According to one-shot HSE06 on r2SCAN+rVV10 orbitals and geometries, a free-standing (100) film of 6 cation layers cut from monoclinic (P21/c) Hf0.5Zr0.5O2 (Hf and Zr in alternate planes, bare) (remark: not checked against measurements) has a γ$_{surf}$ (mean of both faces) of 1.72 J/m2 and an excess energy over the monoclinic bulk crystal (space group P21/c) of 490.3 meV per cation.
At the HISS level, interstitial F next to interstitial H in monoclinic HfO2 (P21/c) (net spin 0 μB at charge 0 and 1 μB at charge -1) (remark: one charge is never the lowest (negative U); the host also self-traps holes; such values missed their lab check) shows a FWHM at 0 K of the luminescence from hole capture by a centre of charge -1 of 0.55 eV.
At the rev-vdW-DF2//r2SCAN+rVV10 level, the removal of one surface atom as H2O(g) on OH-bearing a-Al$_2$O$_3$ + 0.9 HF(ads)/nm² in a rearranged geometry (surface unit cell of 1.11 nm²) (remark: not checked against measurements; a rebuilt layer, which a real surface needn't reach; an upper bound; one patch of a glass that a learned potential made) shows a ΔE$_{removal}$ at the most favorable site found, with any ligands drawn from the surface of 1.11 eV.
According to rev-vdW-DF2, Mo((CH3)3CN)2(C2H5)Cl adsorbed on Mo(110) (remark: a bond is so stretched that an adsorbate may be little more than its pieces; some starts fell apart, so it may be short-lived) has a length of the longest Mo-N bond within the adsorbed species of 1.98 angstrom and an internal C-N bond length of the adsorbate of 1.48 angstrom.